According to linear response in PBEsol, with spin-orbit coupling, Tc2OsC in P-6m2 has an electron-phonon coupling λ, with spin-orbit coupling of 0.38.

At the linear response in PBEsol, with spin-orbit coupling level, Li2TlIn in Fm-3m shows an electron-phonon coupling λ, with spin-orbit coupling of 0.75.

At the linear response in PBEsol, with spin-orbit coupling level, CsCl-type MgTl shows an electron-phonon coupling λ, with spin-orbit coupling of 0.77.

At the linear response in PBEsol, with spin-orbit coupling level, ThIr<sub>2</sub>Ge<sub>2</sub> in P4/nmm shows an electron-phonon coupling λ, with spin-orbit coupling of 0.55.

According to linear response in PBEsol, with spin-orbit coupling, B1 TaC has an electron-phonon coupling λ, with spin-orbit coupling of 0.77.